DFT results

compound	space group	case	functional	energy relative to the unstrained cell [meV/atom]	mean in-plane stress, positive in tension [GPa]
Ag5SbS4	Cmc21	+2% biaxial strain in the (010) plane	PBEsol	2.599	1.098